Calculated properties

Crystal & System & Functional & Remark & Result \\
\hline
amorphous ternary oxide containing indium and gallium in a mole ratio of 3 to 1 & Ga atom (bonded to 4 O; to 5 O without the defect; 2.16 Å from the defect) at an O vacancy (charge +2; the missing O was bonded to 4 In and 1 Ga; nearest metals Ga at 2.2 Å, In at 2.2 Å, In at 2.4 Å, In at 2.5 Å and In at 2.6 Å) & LAK on r²SCAN geometries & such values missed their lab check; a learned potential made the glass; includes a lasting rearrangement of the glass & ⁷¹Ga C_Q 25.4 MHz \\
gaseous InMe2(CH2tBu)⁺ & doublet, cation of: dimethyl(neopentyl)indium & ωB97X-D3(BJ) & - & zero-point energy 6.000 eV \\
Si0.5Ge0.5(100)-(2×1), with one H on each dimer atom, after replacing 6.5 H per nm² by Cl & reaction H(surface) + 1/2 Cl2(g) → Cl(surface) + 1/2 H2(g), 1.23 nm² cell & r²SCAN+rVV10 & this method missed its lab check on metals; one random arrangement of the alloy & cumulative average reaction energy up to this coverage, starting from zero -1.67 eV \\
amorphous oxide with a metal composition of In:Ga:Zn = 2:2:1 & O atom (of a hydroxyl; neighbours Zn at 1.99 Å (which has 4 O), In at 2.15 Å (6 O); H at 0.986 Å; 0.99 Å from the defect) at interstitial H (charge +1; as a hydroxyl; nearest metals Zn at 2.3 Å, Zn at 2.5 Å, In at 2.7 Å, Ga at 2.9 Å and Ga at 3.0 Å) & r²SCAN ΔSCF & a learned potential made the glass; includes a lasting rearrangement of the glass; without the cell's charged background, about 0.2 eV higher per unit of positive charge & core-electron binding energy shift ΔCEBE of O 1s from the O mean in the defect-free film 0.70 eV \\
Al2O3 on indium-terminated (001) InP & In atom (bonded to 4 P at 2.55 to 2.56 Å; 9.4 Å into the InP from the interface) in a stack & HSE & one small model of the interface & In IAO charge (ground state) 0.32 e \\
additional F atom in a-Mo2C & in one cell, at the most stable site, with nearby atoms Mo 2.15, Mo 2.16, Mo 2.37 Å away, without zero-point energy & PBEsol on rescaled r²SCAN geometries & not checked against measurements; a site's energy may be too low, if the glass itself settled; a most stable site has a host atom moved to another place, and a lower one may have been missed; a learned potential made the glass & solution energy E_sol at the lowest-energy site (per atom, referenced to F2 gas) -1.95 eV \\
O on S's site in free-standing monolayer 1T-PtS2 & - & HSE & such sites, shapes and spins missed their lab check & net spin magnetic moment (q = -1) 1 μ_B; nearest-neighbour O–Pt distance in charge state -1 2.15 angstrom; atomic charge of O by Bader partitioning, total charge -1 -0.87 e \\
amorphous oxide with a metal composition of In:Ga:Zn = 1:3:6 & O atom (of a hydroxyl; neighbours Ga at 1.93 Å (which has 5 O), Zn at 1.93 Å (4 O); H at 0.966 Å; 0.97 Å from the defect) at interstitial H (charge -1; as a hydroxyl; nearest metals Zn at 2.4 Å, Ga at 2.4 Å, Zn at 2.6 Å, Ga at 2.9 Å and Zn at 3.2 Å) & LAK on r²SCAN geometries & such values missed their lab check; a learned potential made the glass; it may ionize in a larger cell; metals trap two of the electrons, and in HSE06 such forms are almost never as stable as charge +1; the sign means little, as η is near 1 & ¹⁷O QCC (C_Q) 7.20 MHz; ηQ 0.95 \\
clean (111) surface of copper & reaction [C5H4N]* + Hf(MeCp)2Me(OMe) → Me* + [C5H4N]Hf(MeCp)2(OMe)* (Hf(MeCp)2Me(OMe) = methoxo(methyl)bis(methylcyclopentadienyl)hafnium) at a full inhibitor layer of pyridine (bound by pyridine → C5H4N* + ½ H2; 4.7 per nm²), 1.48 nm² cell, gas at 10 Pa & transition-state theory on optB88-vdW//r²SCAN+rVV10 & not checked against measurements; from a constrained structure, not a true saddle; the final products' energy is unknown; with estimated vibrations & log₁₀ of the net reaction rate per surface site (s⁻¹) at 150 °C, side reactions ignored -60.4; log₁₀ of the net reaction rate per surface site (s⁻¹) at 250 °C, side reactions ignored -49.5; log₁₀ of the net reaction rate per surface site (s⁻¹) at 350 °C, side reactions ignored -42.1 \\
polar o-phase (Pca21) ZrO2 (111) layer between two grounded Al (111) contacts & 6 cation planes thick, fcc Al strained to fit the film, abrupt single-domain model, polarization counted from cubic fluorite, planes counted from the interface that the polarization points away from & r²SCAN+rVV10 & not checked against measurements & mean net Bader charge on the cations of cation layer 1 2.61 e; mean net Bader charge on the cations of cation layer 2 2.68 e; mean net Bader charge on the cations of cation layer 3 2.68 e; mean net Bader charge on the cations of cation layer 4 2.68 e; mean net Bader charge on the cations of cation layer 5 2.68 e; mean net Bader charge on the cations of cation layer 6 2.47 e \\
otherwise H-covered Si(110) & reaction BCl3(g) → BCl2* + Cl* (dissociative adsorption) at two bonded surface atoms (bare Si and bare Si), 1.25 nm² cell & HSE06-D3(BJ)//r²SCAN+rVV10 with a CCSD(T) cluster correction & not checked against measurements & adsorption energy prior to reaction, negative for binding -0.40 eV; product energy referenced to the separated reactants -2.40 eV \\
aqueous cleavage of the Si-O bond of SiF2-O in the ring SiF2O(SiH2O)2 (a cluster model of strained SiO2) by F⁻ & 3 further explicit waters, etchant at 1 mol/L, associative path & DLPNO-CCSD(T)/CBS//B3LYP-D4 plus ωB97M-V/SMD solvation & this method missed its lab check; the change with temperature is unreliable & log₁₀(k_TST/s⁻¹) per bond (80 °C, [etchant] = 1 M) 3.6 \\
metathesis reaction TaBr5 + Si2H6 → TaHBr4 + SiH3SiH2Br in the gas phase & - & PBE0-D3(BJ)//ωB97X-D3(BJ) & not checked against measurements & reaction enthalpy ΔHr (298 K) 28.9 kJ/mol \\
gas-phase reaction W(OEt)6 → W(OH)(OEt)5 + C2H4 & - & ωB97M-V//PBE0-D3(BJ) & not checked against measurements & ΔH‡ (298 K), one step 255.2 kJ/mol; ΔG‡ (298 K, 1 bar), one step 252 kJ/mol; ΔG‡ (500 K, 1 bar), one step 250 kJ/mol; ΔG‡ (700 K, 1 bar), one step 248 kJ/mol \\
anatase (TiO2) & titanium vacancy, charge -3, spin 1/2, about C2v symmetry, nucleus: O with 3 Ti at 1.94 to 1.99 Å, 2.66 Å from the atom with the most spin, mean of 4 alike & HSE & this charge is never the stable one & ¹⁷O isotropic hyperfine coupling constant -10.7 MHz; ¹⁷O anisotropic HFCC A_aniso (A∥ = A_iso + 2A_aniso) -7.25 MHz; ¹⁷O nuclear quadrupole coupling e²Qq/h -1.25 MHz; quadrupolar asymmetry parameter ηQ 0.33; N↑ − N↓ in the atom's Voronoi cell 0.041 electrons; s-projected spin magnetization within the atom's PAW sphere 0.002 electrons \\
amorphous InGaZnO4 & O atom (bonded to 1 In, 1 Ga and 1 Zn; 2.92 Å from the defect) at interstitial H (charge -1; as a hydroxyl; nearest metals Zn at 2.3 Å, Ga at 2.3 Å, Ga at 2.5 Å, Ga at 2.6 Å and Zn at 2.9 Å) & r²SCAN & such values missed their lab check; a learned potential made the glass; it may ionize in a larger cell; metals trap two of the electrons, and in HSE06 such forms are almost never as stable as charge +1 & ¹⁷O QCC (C_Q) 4.45 MHz; ηQ 0.38 \\